First-principles data

Within ωB97X-D3(BJ), the gas-phase ligand exchange Hf(N(CH3)2)4 + Al(CH3)3 → Hf(N(CH3)2)3(CH3) + Al(N(CH3)2)(CH3)2 is found to have a Hf–N interatomic distance for the bond that reacts in the first reactant of 2.05 Å, a Mayer bond order in reactant 1 of the Hf–N bond involved in the reaction of 1.04, a Hf partial charge in the first reactant (Hirshfeld scheme) of 0.70 e, a bond distance d(Al–C) (reactant 2, reacting bond) of 1.96 Å, a Mayer bond order in reactant 2 of the Al–C bond involved in the reaction of 1.05 and a q(Al) (Hirshfeld, second reactant) of 0.59 e.
Within ωB97X-D3(BJ), the transition state of the gas-phase ligand exchange Hf(N(CH3)2)3Cp + Al(CH3)3 → Hf(N(CH3)2)2(CH3)Cp + Al(N(CH3)2)(CH3)2 (on the singlet potential energy surface) is found to have a breaking Hf–N bond length of 3.82 Å, a Mayer bond order (MBO) of the Hf–N bond being broken of 0.03, a breaking Al–C bond length of 2.66 Å, a Mayer bond order (MBO) of the Al–C bond being broken of 0.21, a d(Hf–C) of the forming bond of 2.29 Å and a Mayer's bond order for the nascent hafnium-carbon bond of 0.92.
the second intermediate in the aqueous cleavage of the Hf-N bond of HfF3-NHHf(OH)3 (a cluster model of the oxidised surface of a nitride of Hf) by H2O2 (keeping its O-O bond) (3 further explicit waters, etchant at 1 mol/L, a path on which the metal first binds the new group; at this point: with the bond whole and a new group other than water on the metal) was studied in B3LYP-D4/C-PCM, where its hafnium–nitrogen separation along the bond to the leaving group equals 2.289 Å.
Within B3LYP-D4/C-PCM, the fourth transition state in the aqueous cleavage of the Hf-N bond of Hf(OH)3-NHHf(OH)3 (a cluster model of the oxidised surface of a nitride of Hf) by H2O2 (keeping its O-O bond) (3 further explicit waters, etchant at 1 mol/L, a path on which the metal first binds the new group; at this point: Hf-N breaks) is found to have a hafnium–nitrogen separation along the bond to the leaving group of 3.450 Å and an imag. freq. (abs. value) of 62 cm⁻¹.
Within B3LYP-D4/C-PCM, the transition state in the aqueous cleavage of the Hf-N bond of HfF3-NH2 (a cluster model of the oxidised surface of a nitride of Hf) by OH⁻ (3 further explicit waters, etchant at 1 mol/L, hydrolysis; at this point: Hf-N breaks) is found to have a hafnium–nitrogen separation along the bond to the leaving group of 2.923 Å and an imag. freq. (abs. value) of 188 cm⁻¹.